r2SCAN molecular dynamics run on WS₂, primary S recoil, 2H polytype, bonded to 3 W, 150-atom cell at 0 K, r2SCAN+rVV10 lattice, recoil about 3° off [0001] and 47° from a bonded neighbour, impact parameter 0.2 Å to the S atom 3.1 Å ahead, single trajectory at 35.7 eV recoil energy (remark: may be off, as a trajectory didn't conserve energy well) finished: distance of the primary knock-on atom (PKA) from its initial position at 3.88 fs = 0.56 Å, distance of the primary knock-on atom (PKA) from its initial position at 5.51 fs = 0.78 Å, distance of the primary knock-on atom (PKA) from its initial position at 8.17 fs = 1.11 Å, distance of the primary knock-on atom (PKA) from its initial position at 12.33 fs = 1.55 Å, distance of the primary knock-on atom (PKA) from its initial position at 18.34 fs = 1.96 Å, distance of the primary knock-on atom (PKA) from its initial position at 26.39 fs = 2.21 Å
r2SCAN molecular dynamics run on BN [F-43m], recoiling N atom, bonded to 4 B, 184-atom cell at 0 K, kicked about 3° off [100], 52° from pointing at a bonded neighbour, on a line that passes 0.2 Å from the N atom 3.6 Å ahead, one trajectory after a recoil of 29.7 eV finished: distance of the primary knock-on atom (PKA) from its initial position at 26.95 fs = 2.61 Å, distance of the primary knock-on atom (PKA) from its initial position at 39.63 fs = 3.02 Å, distance of the primary knock-on atom (PKA) from its initial position at 58.65 fs = 3.25 Å, distance of the primary knock-on atom (PKA) from its initial position at 87.87 fs = 2.73 Å, distance of the primary knock-on atom (PKA) from its initial position at 131.21 fs = 3.04 Å
r2SCAN molecular dynamics run on cubic AlSb [F4̄3m], primary Al recoil, primary knock-on atom with 4 bonds to Sb, given 20.6 eV of kinetic energy along [-1 0.15 0.55], 46° from head-on with a bonded neighbor, aimed 1.2 Å wide of the Sb atom 5.0 Å ahead, one 144-atom simulation at 0 K finished: distance of the primary knock-on atom (PKA) from its initial position at 36.29 fs = 3.57 Å, distance of the primary knock-on atom (PKA) from its initial position at 54.05 fs = 3.55 Å, distance of the primary knock-on atom (PKA) from its initial position at 82.38 fs = 3.28 Å, distance of the primary knock-on atom (PKA) from its initial position at 122.63 fs = 2.59 Å, distance of the primary knock-on atom (PKA) from its initial position at 182.13 fs = 2.77 Å, distance of the primary knock-on atom (PKA) from its initial position at 274.01 fs = 3.85 Å
r2SCAN molecular dynamics run on MoS₂, primary Mo recoil, 2H polytype, 6-fold S-coordinated, 150-atom supercell at 0 K, r2SCAN+rVV10 lattice constants, recoil along [-1 0.5 0.5 0.29], 24° from the nearest bond direction, impact parameter 1.0 Å to the S atom 2.2 Å ahead, single trajectory at a 20.6 eV recoil finished: distance of the primary knock-on atom (PKA) from its initial position at 6.56 fs = 0.41 Å, distance of the primary knock-on atom (PKA) from its initial position at 10.36 fs = 0.63 Å, distance of the primary knock-on atom (PKA) from its initial position at 14.64 fs = 0.85 Å, distance of the primary knock-on atom (PKA) from its initial position at 21.34 fs = 1.12 Å, distance of the primary knock-on atom (PKA) from its initial position at 30.1 fs = 1.39 Å, distance of the primary knock-on atom (PKA) from its initial position at 46.75 fs = 1.85 Å
r2SCAN molecular dynamics run on AlF3, recoiling Al atom, α-AlF3 structure, bonded to 6 F, 176-atom cell at 0 K, kicked along [1 -0.14 -0.86 -0.18], 22° from pointing at a bonded neighbour, on a line that passes 0.5 Å from the F atom 4.1 Å ahead, one trajectory after a recoil of 56.3 eV finished: distance of the primary knock-on atom (PKA) from its initial position at 405.87 fs = 2.71 Å, distance of the primary knock-on atom (PKA) from its initial position at 609.49 fs = 1.69 Å
r2SCAN molecular dynamics run on GaSb [F-43m], recoiling Ga atom, bonded to 4 Sb, 144-atom cell at 0 K, kicked along [0.34 0.92 -1], 49° from pointing at a bonded neighbour, on a line that passes 1.1 Å from the Ga atom 4.2 Å ahead, one trajectory after a recoil of 6.91 eV finished: distance of the primary knock-on atom (PKA) from its initial position at 655.11 fs = 5.41 Å
r2SCAN molecular dynamics run on ordered In₀.₅Ga₀.₅As, primary Ga recoil, CuAu-ordered zinc blende, PKA bonded to 4 As, 144-atom supercell, 0 K, recoil ≈3° off [111], 5° from the nearest bond direction, impact parameter 0.2 Å to the As atom 2.5 Å ahead, single trajectory at E_PKA = 13.1 eV finished: distance of the primary knock-on atom (PKA) from its initial position at 57.5 fs = 0.79 Å, distance of the primary knock-on atom (PKA) from its initial position at 87.9 fs = 0.55 Å, distance of the primary knock-on atom (PKA) from its initial position at 131 fs = 0.36 Å, distance of the primary knock-on atom (PKA) from its initial position at 196.89 fs = 0.57 Å, distance of the primary knock-on atom (PKA) from its initial position at 294.39 fs = 0.74 Å, distance of the primary knock-on atom (PKA) from its initial position at 436.89 fs = 0.26 Å
r2SCAN molecular dynamics run on HfO₂, primary O recoil, baddeleyite-type monoclinic phase, a < b < c, β = 99°, 3 Hf neighbours, 192 atoms at 0 K, PKA launched ≈3° from [1̄00], at 59° to the closest bond vector, impact parameter 1.0 Å to the Hf atom 3.4 Å along the path, one run with a 42.8 eV PKA (remark: the pseudopotentials are a few % off in the closest collision) finished: distance of the primary knock-on atom (PKA) from its initial position at 311.99 fs = 1.61 Å, distance of the primary knock-on atom (PKA) from its initial position at 469.48 fs = 2.36 Å
r2SCAN molecular dynamics run on Si₂N₂O, primary O recoil, sinoite structure, c < b < a, PKA bonded to 2 Si, 200-atom supercell, 0 K, recoil along [-0.39 1 -0.21], 48° from the direction to a bonded neighbor, impact parameter 0.6 Å with the N atom 2.6 Å ahead, single trajectory, PKA energy 22.6 eV finished: distance of the primary knock-on atom (PKA) from its initial position at 2.73 fs = 0.44 Å, distance of the primary knock-on atom (PKA) from its initial position at 4.1 fs = 0.65 Å, distance of the primary knock-on atom (PKA) from its initial position at 5.52 fs = 0.85 Å, distance of the primary knock-on atom (PKA) from its initial position at 8.61 fs = 1.25 Å, distance of the primary knock-on atom (PKA) from its initial position at 12.83 fs = 1.73 Å, distance of the primary knock-on atom (PKA) from its initial position at 18.96 fs = 2.30 Å